Calculated properties

We ran HSE06 hybrid DFT on Zn2SiO5 (Imm2) and found that its calculated band gap is 4.4 eV.